r²SCAN+rVV10 run on tetragonal In₂SbAs(102) surface [I-42d, no. 122] finished: surface energy σ = 0.61 J/m²
DFT-r2SCAN run on monoclinic Ba₂PbWO₆(011) surface [C2/m, no. 12] (remark: perhaps lowered by a distortion) finished: surface energy σ = 0.44 J/m²
DFT-r2SCAN run on K2Nb3O6 [P63/mcm], (0001) surface finished: surface energy σ = 0.48 J/m²
DFT-r2SCAN run on tetragonal LiAgAlBS₄(101) surface [I-4, no. 82] finished: surface energy σ = 0.44 J/m²
DFT-r2SCAN run on orthorhombic Zr₃Pd₄P₃(100) surface [Pnma, no. 62] finished: surface energy σ = 1.91 J/m²
r²SCAN+rVV10 run on HfSnN2 [R3m], (11-20) surface finished: surface energy σ = 1.05 J/m²
DFT-r2SCAN run on cubic Ba₂RhH₆(331) surface [Fm-3m, no. 225] finished: surface energy σ = 0.56 J/m²
DFT-r2SCAN run on ZnB6N6 [P-62m], (0001) surface (remark: may be polar) finished: surface energy σ = 0.04 J/m²
DFT-r2SCAN run on Co3B [Pnma], (011) surface finished: surface energy σ = 2.69 J/m²
DFT-r2SCAN run on hexagonal FeNiP(11-21) surface [P-62m, no. 189] finished: surface energy σ = 1.29 J/m²
DFT-r2SCAN run on orthorhombic La₃NiBi(010) surface [Pnma, no. 62] finished: surface energy σ = 0.75 J/m²
DFT-r2SCAN run on orthorhombic YInAl₂O₆(210) surface [Pmn2₁, no. 31] finished: surface energy σ = 1.67 J/m²
DFT-r2SCAN run on orthorhombic GaAl₃N₄(230) surface [Pmn2₁, no. 31] finished: surface energy σ = 2.35 J/m²
DFT-r2SCAN run on monoclinic Ta₁₀C₉(11-4) surface [C2/m, no. 12] finished: surface energy σ = 2.80 J/m²
DFT-r2SCAN run on cubic TiCo₆Al(110) surface [Fm-3m, no. 225] finished: surface energy σ = 2.53 J/m²
DFT-r2SCAN run on IrPdGa2 [Fm-3m], (111) surface finished: surface energy σ = 0.88 J/m²
DFT (LDA) run on HoErOsB6 [Pbam], (010) surface finished: surface energy σ = 3.10 J/m²
DFT-r2SCAN run on sphalerite (ZnS), (110) surface plane finished: surface energy σ = 0.55 J/m²
r²SCAN+rVV10 run on tetragonal Ag₂HgSnTe₄(001) surface [I-42m, no. 121] finished: surface energy σ = 0.31 J/m²
r²SCAN+rVV10 run on Sb18IF53 [P1], (010) surface finished: surface energy σ = 0.34 J/m²
DFT-r2SCAN run on Ni2InPb2Bi4 [Pmn21], (001) surface, no spin finished: surface energy σ = 0.16 J/m²
DFT-r2SCAN run on tetragonal Tm₃Ru₂(001) surface [I4/mmm, no. 139] finished: surface energy σ = 0.69 J/m²
RPBE run on orthorhombic Mn₃Co₄Ge₆(001) surface [Cmm2, no. 35] finished: surface energy σ = 1.06 J/m²
DFT-PBEsol run on RhIn3Te [Pnma], (110) surface (remark: perhaps lowered by a distortion) finished: surface energy σ = 0.45 J/m²